* tetragonal (P42/nmc) Hf0.5Zr0.5O2, clamped to the polar phase's (011) plane at -2% biaxial strain, in its own lowest orientation, one quasi-random Hf16Zr16O64 cell: r²SCAN+rVV10 CN_eff(Hf) 6.8, mean interatomic distance from Hf to its bonded neighbors 2.139 Å, CN_eff(Zr) 6.9, mean interatomic distance from Zr to its bonded neighbors 2.153 Å, CN_eff(O) 3.4, mean interatomic distance from O to its bonded neighbors 2.145 Å
* polar orthorhombic (Pca21) HfO2, (011) film at -3% biaxial strain: r²SCAN+rVV10 CN_eff(Hf) 6.8, mean interatomic distance from Hf to its bonded neighbors 2.111 Å, CN_eff(O) 3.4, mean interatomic distance from O to its bonded neighbors 2.110 Å